Simulation summary

ordered Ba$_{2.5}$Ca$_{0.5}$GaO in I4/mmm, No. 139
functional: r²SCAN+D4
remark: doubtful: the cell and its end members may not have kept one structure
mixing energy relative to Ca$_{3}$GaO and Ba$_{3}$GaO in the Pm$\bar{3}$m structure: 23.14 meV/atom